First-principles data

formula & case & theory & shortest Hf–O bond length [angstrom] & Hf-O bond length (max) [angstrom] & length of the Hf-S bond to the adsorbed species [angstrom] \\
\hline
(001)-oriented monoclinic HfO2 after surface hydroxylation (7.6 × 10¹⁴ OH/cm² in bridging sites) & surface Hf atom (bonded to 6 O, and to S of the adsorbate; 1.1 Å below the adsorbate-free surface's top heavy atom) beside intact adsorbed EtSH, coverage 0.95 per nm² & r2SCAN+rVV10 & 1.99 & 2.23 & 2.87 \\